With PET-MAD-S 1.6 (machine-learned potential), we obtain for Mg substituting for Li (Mg_Li) in tetragonal LiNi2P2 in I4/mmm, no. 139 (1 of 5 replaced) a substitutional energy of 0.26 eV.
With AM05, we obtain for Zn substituting for Ni (Zn_Ni) (4-fold site) in orthorhombic Sr2PtNi3Ge4 in C222, no. 21 (1 of 9 replaced) (remark: doubtful: it includes the strain energy of another functional's geometry) a substitutional energy of 0.20 eV.
Calculations on Zn substituting for Al (Zn_Al) (site 1 of 5) in tetragonal Sr2AuAl7 in P4mm, no. 99 (1 of 28 replaced) with DFT (r2SCAN) yield a substitutional energy of 0.03 eV.
Calculations on Mo substituting for Nb (Mo_Nb) in tetragonal NbMnPd2 in P4/mmm, no. 123 (1 of 8 replaced) with DFT (r2SCAN) (remark: doubtful) yield a substitutional energy of 0.92 eV.
Calculations on Pt substituting for Ni in Ni3Ga7 in Im-3m (1 in 12) with DFT (r2SCAN) yield a substitutional energy of -0.76 eV.
Calculations on Cl substituting for N (Cl_N) (site 3 of 3) in monoclinic Ti4Nb2CN5 in C2/m, no. 12 (1 of 15 replaced) with vdW-DF-C09 (remark: doubtful: it includes the strain energy of another functional's geometry) yield a substitutional energy of 3.98 eV.
Calculations on Ta substituting for Hf (Ta_Hf) in rhombohedral MgV2HfO6 in R3, no. 146 (1 of 4 replaced) with DFT (r2SCAN) (remark: doubtful) yield a substitutional energy of 1.87 eV.
With hybrid DFT (HSE06), we obtain for Hf substituting for Cr (Hf_Cr) in C15 TiCr2 (1 of 16 replaced) a substitutional energy of 0.99 eV.
Calculations on Ge substituting for In (Ge_In) in chalcopyrite AgInS2 in I-42d, no. 122 (1 of 8 replaced) with DFT-PBEsol yield a substitutional energy of 1.30 eV.
With DFT-PBEsol, we obtain for Cu substituting for Si in TaSi2 in P3212 (1 in 18) a substitutional energy of 1.01 eV.
Calculations on Be substituting for Pt (Be_Pt) in Cu3Au-type PtCu3 (1 of 8 replaced) with hybrid DFT (HSE06) (remark: doubtful: it includes the strain energy of another functional's geometry) yield a substitutional energy of 0.69 eV.
Calculations on Te substituting for Cl in Sr2CuO2Cl2 in I4/mmm (1 in 10) with PET-OMAD-S (machine-learned potential) yield a substitutional energy of 3.47 eV.
With SG4, we obtain for As substituting for Sn in Ag2ZnSnS4 in I-42m (1 in 4) (remark: doubtful: it includes the strain energy of another functional's geometry) a substitutional energy of 1.63 eV.
With DFT-PBEsol, we obtain for Cu substituting for Ga (Cu_Ga) in tetragonal Co3GaAl2 in P4/mmm, no. 123 (1 of 4 replaced) a substitutional energy of 0.92 eV.
Calculations on Ag substituting for vanadium (Ag_V) (6-fold site) in tetragonal V3B2 in P4/mbm, no. 127 (1 of 18 replaced) with DFT-PBEsol yield a substitutional energy of 4.70 eV.
Calculations on Pd substituting for Rh (Pd_Rh) in cubic Hf2RuRh in Fm-3m, no. 225 (1 of 8 replaced) with AM05 (remark: doubtful: it includes the strain energy of another functional's geometry) yield a substitutional energy of 0.52 eV.
With hybrid DFT (HSE06), we obtain for Al substituting for Ni (site 1 of 3) in Ni3Bi2Se2 in C2/m (1 in 12) a substitutional energy of 0.75 eV.
With hybrid DFT (HSE06), we obtain for As substituting for Te (As_Te) (site 3 of 7) in triclinic Cd3Zn4Te7 in P1, no. 1 (1 of 14 replaced) a substitutional energy of 1.75 eV.
With WC, we obtain for Mo substituting for Ti (Mo_Ti) in cubic Ti3Zn3N in Fd-3m, no. 227 (1 of 12 replaced) (remark: doubtful: it includes the strain energy of another functional's geometry) a substitutional energy of 0.89 eV.
With r2SCAN+D3(BJ)-ATM, we obtain for Hf substituting for Nb (site 2 of 4) in VNb4O12 in P1 (1 in 8) a substitutional energy of -1.67 eV.
Calculations on Fe substituting for Co (site 2 of 3) in Co5Al4Ge in P4/mmm (1 in 20) with N12 (remark: doubtful: it includes the strain energy of another functional's geometry) yield a substitutional energy of 0.26 eV.
Calculations on In substituting for Al (In_Al) (next to 8 Al and 4 Cu) in monoclinic CuAl7 in Cm, no. 8 (1 of 42 replaced) with hybrid DFT (HSE06) yield a substitutional energy of 0.59 eV.
Calculations on Cd substituting for In in InGaS3 in P61 (1 in 6) with PBEsol+D3(BJ) (remark: doubtful: it includes the strain energy of another functional's geometry) yield a substitutional energy of 1.46 eV.
Calculations on Pd substituting for Ni in Ni3In in Pm-3m (1 in 24) with DFT (r2SCAN) yield a substitutional energy of -0.41 eV.